Calculated properties

Calculations on the gas-phase dissociation GaMe(O2CH) → GaMe + O2CH with PBE0-D3(BJ)//ωB97X-D3(BJ) (remark: not checked against measurements) yield a bond dissociation energy at 0 K of 3.09 eV.

With r2SCAN-D4//ωB97X-D3(BJ), we obtain for the gas-phase dissociation SiH2(OMe)2 → SiH2(OMe) + OCH3 (remark: not checked against measurements) a bond dissociation energy at 0 K of 4.68 eV.

With B2GP-PLYP-D3(BJ)//ωB97X-D3(BJ), we obtain for the gas-phase dissociation SnCl2I2 → SnClI2 + Cl (remark: not checked against measurements) a bond dissociation energy at 0 K of 3.37 eV.

With ωB97M-V//ωB97X-D3(BJ), we obtain for the gas-phase dissociation ZrH2F → ZrH2 + F (remark: not checked against measurements) a bond dissociation energy at 0 K of 6.93 eV.

Calculations on the gas-phase dissociation BMe2(OSiH3) → BMe(OSiH3) + CH3 with r2SCAN-D4//ωB97X-D3(BJ) (remark: not checked against measurements) yield a bond dissociation energy at 0 K of 4.03 eV.

With ωB97M-V//ωB97X-D3(BJ), we obtain for gas-phase WOCl<sub>3</sub> fragmenting into WOCl<sub>2</sub> and atomic chlorine (remark: not checked against measurements; a ground state's spin is unsure) a bond dissociation energy at 0 K of 3.74 eV.

Calculations on the gas-phase dissociation GeH2Et2 → GeH2Et + C2H5 with B2GP-PLYP-D3(BJ)//ωB97X-D3(BJ) (remark: not checked against measurements) yield a bond dissociation energy at 0 K of 3.17 eV.

With ωB97M-V//ωB97X-D3(BJ), we obtain for the gas-phase dissociation HSCH2CH2SH → CH2SH + CH2SH (parent molecule: 1,2-ethanedithiol) (remark: not checked against measurements) a bond dissociation energy at 0 K of 3.28 eV.

Calculations on Ir(C<sub>2</sub>H<sub>4</sub>)(CO)(g) dissociating to Ir(CO)(g) and C<sub>2</sub>H<sub>4</sub>(g) with ωB97M-V//ωB97X-D3(BJ) (remark: not checked against measurements) yield a bond dissociation energy at 0 K of 1.67 eV.

With r2SCAN-D4//ωB97X-D3(BJ), we obtain for gas-phase ZnCl(NSi<sub>2</sub>H<sub>6</sub>) fragmenting into Zn(NSi<sub>2</sub>H<sub>6</sub>) and atomic chlorine (remark: not checked against measurements) a bond dissociation energy at 0 K of 4.48 eV.

With PBE0-D3(BJ)//ωB97X-D3(BJ), we obtain for the gas-phase dissociation SnH(NH2)2 → SnH(NH2) + NH2 (remark: not checked against measurements) a bond dissociation energy at 0 K of 1.59 eV.

With CCSD(T)//ωB97X-D3(BJ), we obtain for the gas-phase dissociation SnMeBr → SnBr + CH3 (remark: not checked against measurements) a bond dissociation energy at 0 K of 2.34 eV.

With CCSD(T)//ωB97X-D3(BJ), we obtain for the gas-phase dissociation ZrCpMe2 → ZrCpMe + CH3 (remark: not checked against measurements) a bond dissociation energy at 0 K of 2.98 eV.

With r2SCAN-D4//ωB97X-D3(BJ), we obtain for the gas-phase dissociation Sn(SiMe3)Cl3 → Sn(SiMe3)Cl2 + Cl (remark: not checked against measurements) a bond dissociation energy at 0 K of 3.66 eV.

Calculations on gas-phase CrOBr<sub>3</sub> fragmenting into CrOBr<sub>2</sub> and atomic bromine with CCSD(T)//ωB97X-D3(BJ) (remark: not checked against measurements; some of this molecule's thresholds have a large triples correction; spin-contaminated) yield a bond dissociation energy at 0 K of 1.82 eV.

With B2GP-PLYP-D3(BJ)//ωB97X-D3(BJ), we obtain for the gas-phase dissociation Al(nPr)Cl → Al(nPr) + Cl (remark: not checked against measurements) a bond dissociation energy at 0 K of 3.70 eV.

Calculations on gas-phase CFBrI fragmenting into CFBr and atomic iodine with B2GP-PLYP-D3(BJ)//ωB97X-D3(BJ) (remark: not checked against measurements) yield a bond dissociation energy at 0 K of 1.38 eV.

Calculations on gas-phase MoSCl<sub>2</sub> fragmenting into MoSCl and atomic chlorine with ωB97M-V//ωB97X-D3(BJ) (remark: not checked against measurements) yield a bond dissociation energy at 0 K of 4.10 eV.

Calculations on the gas-phase dissociation HfCp(NH2)2 → HfCp(NH2) + NH2 with r2SCAN-D4//ωB97X-D3(BJ) (remark: not checked against measurements) yield a bond dissociation energy at 0 K of 4.44 eV.

Calculations on gas-phase BH(NH<sub>2</sub>)<sub>2</sub> fragmenting into B(NH<sub>2</sub>)<sub>2</sub> and atomic hydrogen with r2SCAN-D4//ωB97X-D3(BJ) (remark: not checked against measurements) yield a bond dissociation energy at 0 K of 4.32 eV.

Calculations on gas-phase NiCl<sub>2</sub>(OH<sub>2</sub>) fragmenting into NiCl(OH<sub>2</sub>) and atomic chlorine with CCSD(T)//ωB97X-D3(BJ) (remark: not checked against measurements) yield a bond dissociation energy at 0 K of 3.25 eV.

With r2SCAN-D4//ωB97X-D3(BJ), we obtain for the gas-phase dissociation AlMe2(NMe3) → AlMe(NMe3) + CH3 (remark: not checked against measurements) a bond dissociation energy at 0 K of 2.42 eV.

With PBE0-D3(BJ)//ωB97X-D3(BJ), we obtain for the gas-phase dissociation InH(NMe2) → InH + NMe2 (remark: not checked against measurements) a bond dissociation energy at 0 K of 1.05 eV.

With B2GP-PLYP-D3(BJ)//ωB97X-D3(BJ), we obtain for SnCl<sub>3</sub>(NC<sub>4</sub>H<sub>8</sub>)(g) dissociating to SnCl<sub>3</sub>(g) and NC<sub>4</sub>H<sub>8</sub>(g) (ligand: pyrrolidino) (remark: not checked against measurements) a bond dissociation energy at 0 K of 2.55 eV.

Calculations on the gas-phase dissociation GaMe2(vinyl) → GaMe2 + C2H3 with PBE0-D3(BJ)//ωB97X-D3(BJ) (remark: not checked against measurements) yield a bond dissociation energy at 0 K of 3.49 eV.

With CCSD(T)//ωB97X-D3(BJ), we obtain for gas-phase CF<sub>3</sub>I fragmenting into CF<sub>3</sub> and atomic iodine (remark: not checked against measurements) a bond dissociation energy at 0 K of 2.24 eV.

With ωB97M-V//ωB97X-D3(BJ), we obtain for the gas-phase dissociation BCl(OEt) → B(OEt) + Cl (remark: not checked against measurements) a bond dissociation energy at 0 K of 3.04 eV.

Calculations on the gas-phase dissociation VO → V + O with ωB97M-V//ωB97X-D3(BJ) (remark: not checked against measurements; unsure, as CCSD(T) disagrees; a ground state's spin is unsure) yield a bond dissociation energy at 0 K of 6.05 eV.

With B2GP-PLYP-D3(BJ)//ωB97X-D3(BJ), we obtain for gas-phase SnCl<sub>3</sub>(OSiH<sub>3</sub>) fragmenting into SnCl<sub>2</sub>(OSiH<sub>3</sub>) and atomic chlorine (remark: not checked against measurements) a bond dissociation energy at 0 K of 3.54 eV.

With ωB97M-V//ωB97X-D3(BJ), we obtain for the gas-phase dissociation GeF2Cl2 → GeFCl2 + F (remark: not checked against measurements) a bond dissociation energy at 0 K of 5.12 eV.

Calculations on the gas-phase dissociation nBuOH → nPr + CH2OH (parent molecule: 1-butanol) with B2GP-PLYP-D3(BJ)//ωB97X-D3(BJ) (remark: not checked against measurements) yield a bond dissociation energy at 0 K of 3.52 eV.

With B2GP-PLYP-D3(BJ)//ωB97X-D3(BJ), we obtain for the gas-phase dissociation MnCpF → MnCp + F (remark: not checked against measurements) a bond dissociation energy at 0 K of 5.44 eV.